Calculated properties

Calculations on monoclinic Ag$_3$Fe(AsO$_4$)$_2$ (C2/m, no. 12) with r²SCAN+U shifted to the HSE06 gap yield a theoretical absorption onset relative to the band gap of 0.46 eV, a photon energy hν at the 10 per micron onset of direct absorption of 3.58 eV, a 589 nm absorption coefficient due to k-conserving transitions of 0.00 per μm and a theoretical maximum power conversion efficiency of a 0.5 μm thick solar cell from direct absorption of 5.0 %.